DFT results

When Al2HgMg4Te8 (space group I-4m2) (carriers: electrons) is calculated with HSE06, the min[E_CB2(k) − E_CB1(k)] for k near the CBM (HSE06, up to 5 eV) is 0.57 eV.